Simulation summary

trigonal VSeS (P-3m1) (superlattice period 4 + 4) was studied in rev-vdW-DF2, where its density of states within about 0.4 eV of the Fermi level equals 0.632 states/eV per atom, its spin polarisation near the Fermi level equals 4.87 % and its largest spin moment on one atom equals 0.560 μB.
orthorhombic WPtRhCo (Ama2) (superlattice period 1 + 1) was studied in HSE06, where its density of states within about 0.4 eV of the Fermi level equals 0.473 states/eV per atom, its spin polarisation near the Fermi level equals 4.60 % and its largest spin moment on one atom equals 2.068 μB.
orthorhombic Ru2Si (Pnma) was studied in LDA, where its density of states within about 0.4 eV of the Fermi level equals 0.801 states/eV per atom.
Within HSE06, hexagonal dinickel boride (P6_3/mmc) is found to have a density of states within about 0.4 eV of the Fermi level of 0.379 states/eV per atom.
Within r²SCAN+SOC, rhombohedral Hf4C2TeSe (R3m) (superlattice period 1 + 1) is found to have a density of states within about 0.4 eV of the Fermi level of 0.162 states/eV per atom.
Within SCAN, rhombohedral tantalum disulfide (R-3m) is found to have a density of states within about 0.4 eV of the Fermi level of 0.459 states/eV per atom.
Within r²SCAN, NiC (Cmcm) is found to have a density of states within about 0.4 eV of the Fermi level of 0.525 states/eV per atom.
Within HSE06, rhombohedral Ta4Nb2Mo3W3 (R-3m) (superlattice period 1 + 1) is found to have a density of states within about 0.4 eV of the Fermi level of 0.466 states/eV per atom.